DFT results

Nickel hopping between interstitial positions in N1 Ta1 (P-62m) was studied in r2SCAN meta-GGA (remark: not checked against measurements; may not be converged with the cell's size), where its formation energy of the highest transition state for Ni migration, referenced to bulk Ni equals 7.59 eV.